First-principles data

## V0.233W0.767B in Cmcm, chemically disordered alloy
r2SCAN meta-GGA results
mixing enthalpy ΔH_mix: -28.1 meV per atom
regular solution parameter Ω: -0.315 eV per shared site
crystal density: 13.52 g cm⁻³
unit-cell volume increase over the Vegard value: 0.4 %

## ZnGe0.25Si0.75As2 in I-42d, chemically disordered alloy
r2SCAN meta-GGA results
mixing enthalpy ΔH_mix: 0.8 meV per atom
regular solution parameter Ω: 0.017 eV per shared site
crystal density: 4.86 g cm⁻³
unit-cell volume increase over the Vegard value: 0.0 %

## Mo(Se0.625S0.375)2 in P63/mmc, chemically disordered alloy
r2SCAN+rVV10 results
mixing enthalpy ΔH_mix: 1.9 meV per atom
regular solution parameter Ω: 0.012 eV per shared site
crystal density: 6.13 g cm⁻³
unit-cell volume increase over the Vegard value: 0.6 %

## Cu0.1Ag0.9InTe2 in I-42d, random alloy
r2SCAN+rVV10 results
mixing enthalpy ΔH_mix: 1.5 meV per atom
regular solution parameter Ω: 0.066 eV per shared site
crystal density: 5.95 g cm⁻³
unit-cell volume increase over the Vegard value: 0.0 %